First-principles data

[DFT-LDA] tetragonal AuBaCd₃ in #107: ΔHf = -0.39 eV/atom